We ran r2SCAN on LaAu (Cmcm) and found that its single-axis rms displacement u_rms (La, 0 K) is 0.039 Å and its single-axis rms displacement u_rms (Au, 0 K) is 0.038 Å.

When delta1-MoN is calculated with r2SCAN, the single-axis rms displacement u_rms (Mo, 0 K) is 0.031 Å and the single-axis rms displacement u_rms (N, 0 K) is 0.054 Å.

When MoCoB (Pnma) is calculated with r2SCAN, the single-axis rms displacement u_rms (Mo, 0 K) is 0.030 Å, the single-axis rms displacement u_rms (Co, 0 K) is 0.035 Å and the single-axis rms displacement u_rms (B, 0 K) is 0.056 Å.

We ran r2SCAN+rVV10 on rock-salt YSb (Fm-3m) and found that its single-axis rms displacement u_rms (Y, 0 K) is 0.040 Å and its single-axis rms displacement u_rms (Sb, 0 K) is 0.036 Å.

We ran r2SCAN on Rb3TaO4 (Pnma) and found that its single-axis rms displacement u_rms (Rb, 0 K) is 0.053 Å, its single-axis rms displacement u_rms (Ta, 0 K) is 0.036 Å and its single-axis rms displacement u_rms (O, 0 K) is 0.074 Å.

When Sb2Se (P-3m1) is calculated with r2SCAN+rVV10, the single-axis rms displacement u_rms (Sb, 0 K) is 0.043 Å and the single-axis rms displacement u_rms (Se, 0 K) is 0.049 Å.

When Mn2Ge (P63/mmc) is calculated with r2SCAN, the single-axis rms displacement u_rms (Mn, 0 K) is 0.046 Å and the single-axis rms displacement u_rms (Ge, 0 K) is 0.042 Å.

We ran r2SCAN on ZnInGaS4 (I-4) and found that its single-axis rms displacement u_rms (Zn, 0 K) is 0.049 Å, its single-axis rms displacement u_rms (In, 0 K) is 0.041 Å, its single-axis rms displacement u_rms (Ga, 0 K) is 0.044 Å and its single-axis rms displacement u_rms (S, 0 K) is 0.052 Å.

We ran r2SCAN+U on MgNiMn3O8 (R-3m) and found that its single-axis rms displacement u_rms (Mg, 0 K) is 0.051 Å, its single-axis rms displacement u_rms (Ni, 0 K) is 0.040 Å, its single-axis rms displacement u_rms (Mn, 0 K) is 0.035 Å and its single-axis rms displacement u_rms (O, 0 K) is 0.050 Å.

When Li3AlBi2 (Ibam) is calculated with r2SCAN, the single-axis rms displacement u_rms (Li, 0 K) is 0.122 Å, the single-axis rms displacement u_rms (Al, 0 K) is 0.059 Å and the single-axis rms displacement u_rms (Bi, 0 K) is 0.040 Å.

We ran r2SCAN on SrNiSn3 (I4mm) and found that its single-axis rms displacement u_rms (Sr, 0 K) is 0.047 Å, its single-axis rms displacement u_rms (Ni, 0 K) is 0.045 Å and its single-axis rms displacement u_rms (Sn, 0 K) is 0.040 Å.

We ran r2SCAN+U on Sr2Cr3O8 (P-1) and found that its single-axis rms displacement u_rms (Sr, 0 K) is 0.039 Å, its single-axis rms displacement u_rms (Cr, 0 K) is 0.037 Å and its single-axis rms displacement u_rms (O, 0 K) is 0.055 Å.

We ran r2SCAN on BaB2O4 (R-3c) and found that its single-axis rms displacement u_rms (Ba, 0 K) is 0.040 Å, its single-axis rms displacement u_rms (B, 0 K) is 0.059 Å and its single-axis rms displacement u_rms (O, 0 K) is 0.066 Å.

When CsTiF4 (P4/nmm) is calculated with r2SCAN+U, the single-axis rms displacement u_rms (Cs, 0 K) is 0.049 Å, the single-axis rms displacement u_rms (Ti, 0 K) is 0.042 Å and the single-axis rms displacement u_rms (F, 0 K) is 0.073 Å.

When CaCu2O4 (Pmna) is calculated with r2SCAN, the single-axis rms displacement u_rms (Ca, 0 K) is 0.048 Å, the single-axis rms displacement u_rms (Cu, 0 K) is 0.039 Å and the single-axis rms displacement u_rms (O, 0 K) is 0.056 Å.

We ran r2SCAN on TbPd2Ge2 (I4/mmm) and found that its single-axis rms displacement u_rms (Tb, 0 K) is 0.037 Å, its single-axis rms displacement u_rms (Pd, 0 K) is 0.041 Å and its single-axis rms displacement u_rms (Ge, 0 K) is 0.041 Å.

We ran r2SCAN on SrRh4Si3 (P4/mmm) and found that its single-axis rms displacement u_rms (Sr, 0 K) is 0.039 Å, its single-axis rms displacement u_rms (Rh, 0 K) is 0.034 Å and its single-axis rms displacement u_rms (Si, 0 K) is 0.047 Å.

When CaFeOSe (Cmc21) is calculated with r2SCAN, the single-axis rms displacement u_rms (Ca, 0 K) is 0.051 Å, the single-axis rms displacement u_rms (Fe, 0 K) is 0.048 Å, the single-axis rms displacement u_rms (O, 0 K) is 0.058 Å and the single-axis rms displacement u_rms (Se, 0 K) is 0.044 Å.

When Mg3NF3 (Pm-3m) is calculated with r2SCAN, the single-axis rms displacement u_rms (Mg, 0 K) is 0.050 Å, the single-axis rms displacement u_rms (N, 0 K) is 0.050 Å and the single-axis rms displacement u_rms (F, 0 K) is 0.060 Å.

When Sr2Ag2TeSeF2 (P4mm) is calculated with r2SCAN, the single-axis rms displacement u_rms (Ag, 0 K) is 0.051 Å, the single-axis rms displacement u_rms (Sr, 0 K) is 0.043 Å, the single-axis rms displacement u_rms (Te, 0 K) is 0.040 Å, the single-axis rms displacement u_rms (Se, 0 K) is 0.045 Å and the single-axis rms displacement u_rms (F, 0 K) is 0.064 Å.

When Sc4As3S (Cmmm) is calculated with r2SCAN, the single-axis rms displacement u_rms (Sc, 0 K) is 0.046 Å, the single-axis rms displacement u_rms (As, 0 K) is 0.038 Å and the single-axis rms displacement u_rms (S, 0 K) is 0.049 Å.

We ran r2SCAN on Zr3Pt4Sb4 (I-42m) and found that its single-axis rms displacement u_rms (Zr, 0 K) is 0.033 Å, its single-axis rms displacement u_rms (Pt, 0 K) is 0.030 Å and its single-axis rms displacement u_rms (Sb, 0 K) is 0.034 Å.

When CuGaGeS4 (I-4) is calculated with r2SCAN, the single-axis rms displacement u_rms (Cu, 0 K) is 0.052 Å, the single-axis rms displacement u_rms (Ga, 0 K) is 0.044 Å, the single-axis rms displacement u_rms (Ge, 0 K) is 0.040 Å and the single-axis rms displacement u_rms (S, 0 K) is 0.051 Å.

We ran r2SCAN on ZnSc2Se4 (Fd-3m) and found that its single-axis rms displacement u_rms (Zn, 0 K) is 0.048 Å, its single-axis rms displacement u_rms (Sc, 0 K) is 0.048 Å and its single-axis rms displacement u_rms (Se, 0 K) is 0.042 Å.

We ran r2SCAN+U on CoSiO3 (Pbca) and found that its single-axis rms displacement u_rms (Co, 0 K) is 0.042 Å, its single-axis rms displacement u_rms (Si, 0 K) is 0.040 Å and its single-axis rms displacement u_rms (O, 0 K) is 0.054 Å.

When BaCuScSe3 (Cmcm) is calculated with r2SCAN, the single-axis rms displacement u_rms (Ba, 0 K) is 0.041 Å, the single-axis rms displacement u_rms (Cu, 0 K) is 0.052 Å, the single-axis rms displacement u_rms (Sc, 0 K) is 0.049 Å and the single-axis rms displacement u_rms (Se, 0 K) is 0.042 Å.

When Li2MnF6 (P-3m1) is calculated with r2SCAN+U, the single-axis rms displacement u_rms (Li, 0 K) is 0.093 Å, the single-axis rms displacement u_rms (Mn, 0 K) is 0.038 Å and the single-axis rms displacement u_rms (F, 0 K) is 0.061 Å.

We ran r2SCAN on Zn2GaPN4 (I-4) and found that its single-axis rms displacement u_rms (Zn, 0 K) is 0.039 Å, its single-axis rms displacement u_rms (Ga, 0 K) is 0.035 Å, its single-axis rms displacement u_rms (P, 0 K) is 0.036 Å and its single-axis rms displacement u_rms (N, 0 K) is 0.048 Å.

We ran r2SCAN on Fe3Co4Ge2 (P-3m1) and found that its single-axis rms displacement u_rms (Fe, 0 K) is 0.039 Å, its single-axis rms displacement u_rms (Co, 0 K) is 0.039 Å and its single-axis rms displacement u_rms (Ge, 0 K) is 0.037 Å.

We ran r2SCAN on SrSnV2O8 (C2/c) and found that its single-axis rms displacement u_rms (Sr, 0 K) is 0.045 Å, its single-axis rms displacement u_rms (Sn, 0 K) is 0.033 Å, its single-axis rms displacement u_rms (V, 0 K) is 0.039 Å and its single-axis rms displacement u_rms (O, 0 K) is 0.062 Å.

We ran r2SCAN+rVV10 on C4H14Al2N2O10P2 (P21/c) and found that its single-axis rms displacement u_rms (N, 0 K) is 0.062 Å, its single-axis rms displacement u_rms (H, 0 K) is 0.132 Å, its single-axis rms displacement u_rms (Al, 0 K) is 0.045 Å, its single-axis rms displacement u_rms (C, 0 K) is 0.068 Å, its single-axis rms displacement u_rms (P, 0 K) is 0.042 Å and its single-axis rms displacement u_rms (O, 0 K) is 0.061 Å.

We ran r2SCAN on MgGaAlO4 (P4122) and found that its single-axis rms displacement u_rms (Mg, 0 K) is 0.046 Å, its single-axis rms displacement u_rms (Ga, 0 K) is 0.034 Å, its single-axis rms displacement u_rms (Al, 0 K) is 0.042 Å and its single-axis rms displacement u_rms (O, 0 K) is 0.049 Å.